Calculated properties

amorphous In-Ga oxide (In:Ga = 2:1), Ga atom (with a share of the trapped electrons; neighbours O at 1.88, 1.91 and 1.92 Å; nearest metal In at 2.65 Å; 3.42 Å from the defect) at interstitial H (charge -1; as a hydroxyl; nearest metals In at 2.4 Å, Ga at 2.4 Å, In at 2.6 Å, In at 2.6 Å and In at 3.1 Å) by HSE06 on r2SCAN geometries (remark: such values missed their lab check; a learned potential made the glass; metals trap two of the electrons, and in HSE06 such forms are almost never as stable as charge +1; includes a lasting rearrangement of the glass) => quadrupole coupling C_Q of ⁷¹Ga -18.2 MHz, field-gradient asymmetry η 0.13